First-principles data

zinc copper oxide (Zn7CuO8) (P4/mmm, No. 123) was studied in r²SCAN, where its density of electronic states g(E) within roughly 0.4 eV on either side of the Fermi level equals 0.071 states/eV per atom, its spin polarization near the Fermi level equals -80.57 % and its largest single-site spin moment (m_max) equals 0.646 Bohr magnetons.

Within r²SCAN, zirconium chromium aluminum carbide (Zr2Cr2AlC3) (P63/mmc, No. 194) is found to have a density of electronic states g(E) within roughly 0.4 eV on either side of the Fermi level of 0.306 states/eV per atom, a spin polarization near the Fermi level of 30.28 % and a largest single-site spin moment (m_max) of 2.225 Bohr magnetons.